Calculated properties

## gaseous Cr(CO)5(NCMe), name: (acetonitrile)pentacarbonylchromium
r²SCAN-D4//ωB97X-D3(BJ) results
remark: not checked against measurements; the double hybrid and the other functionals disagree
vertical IP: 7.58 eV
ionization energy (adiabatic): 7.43 eV

## hydroxylated monoclinic HfO2(-111), with 2.3 terminal OH and 2.3 bridging OH per nm², band of the O-H stretch of hydrogen-bonded OH bonded to two Hf (one mode per cell) at the reacting site before the step O-H* + O-Hf(OH)3* → (O)2Hf(OH)2* + H2O (earlier: HfCl4 binds at O-H and loses Cl as HCl, then H2O replaces the grafted group's Cl with OH, releasing HCl (three times)), 1.3 nm² cell
r²SCAN+rVV10 results
remark: not checked against measurements
infrared intensity per cell for polarization perpendicular to the surface: 31 km/mol

## Pca2₁ HfO<sub>2</sub> with La on 6.25% and V on 6.25% of the cation sites, unstressed, one Hf<sub>28</sub>La<sub>2</sub>V<sub>2</sub>O<sub>64</sub> SQS, uniform polarization inversion, polar → tetragonal → reversed polar
GGA-PBEsol results
remark: the same calculation in r2SCAN+rVV10 missed its lab check; the tetragonal structure is distorted; real films switch at far lower fields
forward intrinsic coercive field (maximum-slope estimate from the switching path): 8.8 MV/cm
intrinsic E<sub>c</sub> from the steepest slope of the path (backward): 10.5 MV/cm

## Si-terminated bare CoSi<sub>2</sub>(111) surface (outermost trilayer Si-Co-Si), surface Co atom (bonded to 7 Si, and to Br of the adsorbate; 0.5 Å below the adsorbate-free surface's top heavy atom; one of 2 alike) beside intact adsorbed TiBr4, surface coverage 0.91 nm⁻²
PBEsol ΔSCF on r²SCAN+rVV10 geometries results
remark: its lab check passed, but had no case like this; partly dissociated, with a bond stretched by over 18%; its calibration, in a metal, may not carry over; at best metastable, as a reacted form is lower
Co 2p3/2 BE (vs. E<sub>F</sub>, one-point calibration to experiment): 778.28 eV

## polar Pca2₁ phase of Hf<sub>0.25</sub>Zr<sub>0.75</sub>O<sub>2</sub> with 6.25 cat.% Gd and compensating vacancies on 1.56% of O sites, zero external stress, random alloy modelled by one Zr<sub>23</sub>Hf<sub>7</sub>Gd<sub>2</sub>O<sub>63</sub> SQS
r²SCAN+rVV10 results
mean strain-clamped static permittivity, electronic plus ionic: 24.3
low-frequency dielectric constant along [100], the long axis, at constant strain: 20.8
static dielectric tensor component ε<sub>22</sub> at constant strain: 25.4
static dielectric constant parallel to the polarization axis c at constant strain: 26.6

## zinc blende ZnO with Na on 8.33% of the cation sites and Sc on 8.33% of the cation sites, stress-free, one quasi-random Zn40Na4Sc4O48 cell
LDA results
remark: not checked against measurements
cell parameter a: 4.542 Å

## α-Al<sub>2</sub>O<sub>3</sub> (R-3c, No. 167), interstitial copper atom, μ<sub>tot</sub>(q = 0) = 1 μB, μ<sub>tot</sub>(q = -1) = 0 μB, q = -1 in a metastable atomic configuration
HSE results
remark: one charge is never the lowest (negative U)
mass-weighted displacement ΔQ between charge states 0 and -1: 4.51 amu^½ Å
maximum atomic displacement between charge states 0 and -1: 0.43 Å

## oxidation of the Si-Si bond in the silicon cluster model SiH<sub>2</sub>(SiH<sub>3</sub>)-SiH<sub>3</sub> by H<sub>2</sub>O<sub>2</sub> in aqueous solution, 1 M etchant, 4 extra explicit solvent waters, competing path to the lowest found, oxidation in multiple steps
r²SCAN-D4/SMD//B3LYP-D4 results
remark: this method missed its lab check; a structure keeps a stray imaginary mode
Δ‡G at 25 °C (greatest increase from the reactants or any preceding local minimum): 91.1 kJ mol⁻¹

## zinc blende GaP, magnesium-for-gallium substitution neighboring a magnesium-for-gallium substitution, charge -1, spin 1/2, about C2v symmetry, nucleus: Ga with 4 P at 2.31 to 2.37 Å, 2.31 Å from the atom with the most spin, mean of 2 alike
HSE results
remark: probably depends on the cell's size; the isotropic part lacks core polarization
Fermi contact term for ⁶⁹Ga: -48.5 MHz
axial hyperfine coupling constant b of ⁶⁹Ga (with A∥ = a + 2b): -1.26 MHz

## thermal ALD of NiSi on Ni/Si-terminated NiSi(010) (axes b < a < c) from Ni(tmeda)Cl2, then SiHCl3, then H2, doses: 10 Pa for 2 s then 100 Pa for 10 s then 100 Pa for 10 s, with 5 s purges, tmeda: tetramethylethylenediamine
a mean-field microkinetic model on r²SCAN+rVV10//rev-vdW-DF2 (worse than guessing on published processes) results
remark: this model missed its lab check; growth from the precursor alone may be false; the model has no sink for the precursor's carbon, so any that stays limits growth; some by-products' volatility is assumed; the precursor may be bound too weakly, as this method favours another spin; saturation is unsure, as dense layers rebuild the surface; self-limited growth, off the film's composition
net growth per cycle (GPC) of Ni at 200 °C: 0.20 atoms/nm²
net growth per cycle (GPC) of Si at 200 °C: 0.081 atoms/nm²
net growth per cycle (GPC) of Ni at 300 °C: 2.6 atoms/nm²
net growth per cycle (GPC) of Si at 300 °C: 1.3 atoms/nm²
net growth per cycle (GPC) of Ni at 400 °C: 6.6 atoms/nm²
net growth per cycle (GPC) of Si at 400 °C: 3.4 atoms/nm²

## amorphous oxide with a metal composition of In:Ga:Zn = 2:1:1, Ga atom (bonded to 5 O; 3.44 Å from the defect) at interstitial H (charge -1; as H on metal; nearest metals In at 1.8 Å, In at 2.1 Å, In at 2.8 Å, Ga at 3.1 Å and In at 3.2 Å)
LAK on r²SCAN geometries results
remark: such values missed their lab check; a learned potential made the glass; usually not the lowest form at this charge
⁷¹Ga quadrupolar coupling constant C_Q: -12.3 MHz

## Mo<sub>3</sub>Al (Pm-3n, No. 223), manganese-for-molybdenum substitution
PBEsol on r²SCAN geometries results
remark: not checked against measurements
dissolution energy of Mn with elemental bulk Mn and Mo as reference states: 0.61 eV

## amorphous In-Zn-O with In:Zn = 2:1, In atom (bonded to 6 O; 3.71 Å from the defect) at interstitial H (charge -1; as a hydroxyl; nearest metals In at 2.2 Å, In at 2.5 Å, Zn at 2.5 Å, In at 2.9 Å and Zn at 3.2 Å)
HSE06 on r²SCAN geometries results
remark: such values missed their lab check, which had only other elements; a learned potential made the glass; it may ionize in a larger cell; metals trap two of the electrons, and in HSE06 such forms are almost never as stable as charge +1
¹¹⁵In quadrupolar coupling constant C_Q: 72 MHz

## isolated Ta adatom on Ni(100)
transition-state theory on r²SCAN+rVV10 with RPBE's prefactor results
remark: this method missed its lab check on barriers
k<sub>hop</sub> per path along the easiest direction (T = 25 °C): 4.4e-06 s⁻¹
k<sub>hop</sub> per path along the easiest direction (T = 100 °C): 0.016 s⁻¹
k<sub>hop</sub> per path along the easiest direction (T = 250 °C): 180 s⁻¹
k<sub>hop</sub> per path along the easiest direction (T = 400 °C): 33000 s⁻¹

## HF-mediated Si–O bond scission in the SiO<sub>2</sub> model cluster SiF<sub>3</sub>-OSiH<sub>3</sub> in water, 1 additional explicit water molecule(s), etchant 1 mol/L, associative pathway
LC-ωPBE-D3(BJ)/SMD//B3LYP-D4 results
remark: this method missed its lab check; a structure keeps a stray imaginary mode
ΔG(separated reactants → adduct Int2) at 25 °C: 24.0 kJ mol⁻¹

## TaAs (I4<sub>1</sub>md, No. 109), isolated 0.59 nm thick (001) slab, 4-atomic-layer film with inequivalent surfaces, ordered F overlayer (8.4 atoms nm⁻²) on the Ta-terminated top side, at 300 K, current parallel to the less conductive in-plane <100> axis, atomic-sphere projection
r²SCAN results
ballistic conductance fraction on the F adatoms: 4.3 %
fraction of the ballistic conductance carried by layer 1 from the top (Ta): 44.0 %
fraction of the ballistic conductance carried by layer 2 from the top (As): 4.6 %
fraction of the ballistic conductance carried by layer 3 from the top (Ta): 36.0 %
fraction of the ballistic conductance carried by layer 4 from the top (As): 11.1 %

## BN (F-43m), B on N's site, charge +3, spin 1/2, about C1 symmetry, nucleus: B with 3 N at 1.52 to 1.57 Å and 1 B at 1.74 Å, 1.74 Å from the atom with the most spin
DD-PBE0 on HSE06 geometries results
remark: this charge is never the stable one
¹¹B isotropic HFCC: 44.4 MHz
b(¹¹B) (A∥ = a + 2b): 17.9 MHz
e²qQ/h for ¹¹B: 0.93 MHz
∫(ρ↑ − ρ↓) dV over the atom's Voronoi cell: 0.183 electrons

## H<sub>2</sub>PO<sub>4</sub>⁻ attack on cluster-modeled low-k organosilicate (Si(CH<sub>3</sub>)<sub>2</sub>(OH)-OSi(OH)<sub>3</sub>) in water with Si-O bond rupture, 3 additional explicit H₂O, etchant at 1 mol L⁻¹, associative reaction path
ωB97M-V/C-PCM//B3LYP-D4 results
remark: this method missed its lab check; the change with temperature is unreliable; a lower path may exist
log10(k<sub>Eyring</sub>/s⁻¹) per bond at 80 °C with 1 mol/L etchant: -4.5
log10(k<sub>Eyring</sub>/s⁻¹) per bond at 160 °C with 1 mol/L etchant: -2.3

## loss of one H atom from adsorbed CH<sub>3</sub>CH(CH<sub>3</sub>)OH to the Ru(0001) surface, leaving CH<sub>3</sub>CH(CH<sub>3</sub>)O* and H*, at an oxygen precoverage of 9.8 atoms per nm², cell cross-section 1.02 nm^2
rev-vdW-DF2 results
remark: this method missed its lab check on clean surfaces' barriers; any barrier to entering the layer is left out
apparent activation barrier, referenced to the gas-phase reactant: 0.05 eV

## amorphous In-Zn oxide (In:Zn = 5:1), O atom (of a hydroxyl; neighbours Zn at 1.96 Å (which has 4 O), In at 2.21 Å (6 O), In at 2.39 Å (6 O); H at 1.009 Å; 1.01 Å from the defect) at interstitial H (charge +1; as a hydroxyl; nearest metals Zn at 2.4 Å, In at 2.6 Å, In at 2.7 Å, In at 2.8 Å and Zn at 2.8 Å)
r²SCAN results
remark: such values missed their lab check; a learned potential made the glass
nuclear quadrupole coupling constant C_Q of ¹⁷O: -3.85 MHz
η<sub>Q</sub>: 0.23

## SiO<sub>2</sub> (amorphous, OH surface density 4.1/nm²), etch step (*O)2SiF2 + ClF3(g) → (*O)SiF3 + *OClF2 (ClF3 breaking the Si-O back bond; once the site has reacted with 1 HF), Si site with initial bond lengths Si-F 1.57, 1.58 Å and Si-O 1.60, 1.61 Å, breaking the 1.61 Å bond, 1.45 nm² cell
transition-state theory on HSE06-D3(BJ)//r²SCAN+rVV10 with a ωB97M-V cluster correction results
remark: r2SCAN+rVV10 missed its lab check on barriers; a higher saddle may lie on the way; a lower path may exist; one patch of a glass that a learned potential made; one site of one small amorphous model; the surface is metastable, as it has a lower form
log₁₀[r(1 Torr, 25 °C)/s⁻¹] for reaction from the gas phase (r per free site): -2.6
log₁₀[r(1 Torr, 250 °C)/s⁻¹] for reaction from the gas phase (r per free site): -1.4
log₁₀[r(1 Torr, 600 °C)/s⁻¹] for reaction from the gas phase (r per free site): -0.6
base-10 logarithm of the first-order rate constant in s⁻¹ for reaction of the adsorbed reactant at 25 °C: 2.6
base-10 logarithm of the first-order rate constant in s⁻¹ for reaction of the adsorbed reactant at 250 °C: 6.5
base-10 logarithm of the first-order rate constant in s⁻¹ for reaction of the adsorbed reactant at 600 °C: 8.6

## Ni<sub>2</sub>Si (Pnma, No. 62), ruthenium diffusing by the vacancy mechanism, substitutional on the Ni site, paired with a Ni vacancy, b < a < c setting
PBEsol on r²SCAN geometries results
remark: the same calculation in r2SCAN missed its lab check
diffusion activation energy at constant vacancy concentration: 1.38 eV

## Mo(HBr)(NH<sub>2</sub>)Br* → Mo(NH<sub>2</sub>)Br* + HBr* on the Mo/N-terminated β-Mo<sub>2</sub>N(001) surface
rev-vdW-DF2 results
remark: this method puts whole depositions too far uphill; the program warned about an electronic state
surface reaction energy ΔE, each adsorbate in its own cell: -0.06 eV

## two-layer HfSSe on HfSe<sub>2</sub> heterostructure in the AbC AcB stacking, with Se-Hf-S sequence from the bottom in the top layer, site order bottom to top, uppercase = anion, coherently strained layers
optB86b-vdW results
remark: not checked against measurements; sensitive to the choice of valence shells
interlayer spacing d (between the facing atomic planes): 3.113 Å

## MgO (Fm-3m, No. 225), platinum-for-magnesium substitution, total spin moment of 1 μB in the +1 charge state and 2 μB in the 0 charge state
r²SCAN results
remark: the carrier changes its orbital on the way; from an extrapolated curve; such barriers missed their lab check, and real ones can be far lower
hole capture barrier E<sub>b</sub> (classical, CCD, initial charge state q = 0): 0.19 eV

## amorphous oxide with a metal composition of In:Ga:Zn = 5:1:6, in the absence of defects
r²SCAN ΔSCF results
remark: such values missed their lab check; a learned potential made the glass
Δ(mean ΔBE O 1s − In 3d) vs crystalline In<sub>2</sub>O<sub>3</sub>, highest among 7 quenched samples: 0.01 eV
1-standard-deviation spread of the change in the mean oxygen 1s minus indium 3d binding energy difference over 7 quenched samples: 0.03 eV
change in mean BE difference (O 1s minus Zn 2p) relative to crystalline ZnO, 7-sample quench average: -0.47 eV
shift of the mean BE(O 1s) − BE(Zn 2p) versus crystalline ZnO, minimum over 7 quenched samples: -0.60 eV
Δ(mean ΔBE O 1s − Zn 2p) vs crystalline ZnO, highest among 7 quenched samples: -0.36 eV
1-standard-deviation spread of the change in the mean oxygen 1s minus zinc 2p binding energy difference over 7 quenched samples: 0.08 eV

## amorphous oxide with a metal composition of In:Ga:Zn = 3:1:2, O atom (bonded to 3 In and 1 Ga; 3.20 Å from the defect) at an O vacancy with one H 2.8 Å away (charge -1; as H on metal; the missing O was bonded to 2 In, 1 Ga and 1 Zn; the metals nearest to the vacant site are In at 1.5 Å, In at 2.1 Å, Zn at 2.2 Å, Ga at 2.2 Å and Ga at 3.4 Å)
r²SCAN results
remark: such values missed their lab check; a learned potential made the glass; metals trap two of the electrons, and in HSE06 such forms are almost never as stable as charge +1
nuclear quadrupole coupling constant C_Q of ¹⁷O: -2.81 MHz
η<sub>Q</sub>: 0.45

## tetragonal GeO<sub>2</sub>, gallium-for-germanium substitution neighboring a silicon-for-germanium substitution, charge +1, spin 1, about Cs symmetry, nucleus: O with 2 Ge at 1.98 to 2.01 Å and 1 Ga at 2.10 Å, with the most spin
HSE results
isotropic hyperfine parameter a for ¹⁷O: -27.9 MHz
electron–nuclear dipolar coupling constant T for ¹⁷O (A∥ = A<sub>iso</sub> + 2T): -64.1 MHz
C<sub>Q</sub>(¹⁷O): -12.0 MHz
quadrupolar asymmetry parameter η<sub>Q</sub>: 0.36
∫(ρ↑ − ρ↓) dV over the atom's Voronoi cell: 0.846 electrons
s-orbital spin population in the atom's PAW sphere: 0.013 electrons

## gaseous MoCl4(OtBu), name: (tert-butoxo)tetrachloromolybdenum
G0W0@ωB97X-D3(BJ)//ωB97X-D3(BJ) results
remark: not checked against measurements
binding energy of occupied level 1, counted from the highest, with levels of like energy grouped: 9.0 eV
binding energy of occupied level 2, counted from the highest, with levels of like energy grouped: 10.1 eV
binding energy of occupied level 3, counted from the highest, with levels of like energy grouped: 10.3 eV
binding energy of occupied level 4, counted from the highest, with levels of like energy grouped: 10.9 eV
binding energy of occupied level 5, counted from the highest, with levels of like energy grouped: 11.1 eV
binding energy of occupied level 6, counted from the highest, with levels of like energy grouped: 11.2 eV

## the reaction Ru(chd)(CO)3* → Ru(chd)(CO)2* + CO* on Al-terminated RuAl(100) precovered with 1.9 CH3CH(CH2)CH3 per nm², 1.61 nm² cell, chd: 1,3-cyclohexadiene
harmonic transition-state theory on r²SCAN+rVV10//rev-vdW-DF2 results
remark: the same calculation in rev-vdW-DF2 missed its lab check on clean surfaces' barriers; any barrier to entering the layer is left out; DFT didn't follow the whole path; may be too fast, as any rise to the separated fragments isn't counted
log10 of the reactive sticking probability at 300 °C, assuming no blocking by the layer: 0.0

## initially bare Si(111), with adatoms and rest atoms (2×2), after adsorbing 11.7 I per nm², 1.53 nm² cell
HSE06//r²SCAN+rVV10 results
remark: a rebuilt layer, which a real surface needn't reach; r2SCAN+rVV10 missed its lab check on level shifts
vacuum-referenced VBM of the slab's upper half: -5.98 eV
LUMO energy of the top half of the slab with respect to the vacuum level: -4.98 eV

## a-GeSe<sub>2</sub>, one H2 molecule, site of lowest insertion energy in one supercell, nearest atom of the unperturbed glass 3.24 Å from its center, tightest contact H–Se 3.01 Å
r²SCAN+rVV10 results
remark: not checked against measurements; a learned potential made the glass
solution energy (relative to the free gas, negative if bound): -0.12 eV
vibrational zero-point contribution to the solution energy E<sub>sol</sub>: 0.06 eV